Task: estimate the a calculation of effective masses (r2SCAN on HSE06's structure, without spin-orbit coupling) result for Ca<sub>2</sub>CdP<sub>2</sub> [Cmc2<sub>1</sub>, No. 36].
Answer: effective hole mass m<sub>h</sub>* along the direction of smallest mass 0.24 m_0, highest hole effective mass in any crystal direction 1.59 m_0, hole density-of-states effective mass 0.64 m_0, separation ΔE between the top valence band and the next lower band at the hole band edge 0.16 eV and minimum splitting between the top two valence bands near the VBM 0.10 eV